Computed values

formula & symmetry & case & theory & remark & result \\
\hline
Al$_3$PAs$_2$ & P3m1 & (11-20) face, 4.0 Å film & PBE+D3 & doubtful: it includes the strain energy of another functional's geometry & surface energy 0.81 J/m² \\
fluorite-type strontium chloride & Fm-3m & neutral interstitial H, 24-atom cell, Sr-rich & PBE+D3(BJ) & doubtful: it includes the strain energy of another functional's geometry & formation enthalpy 2.15 eV \\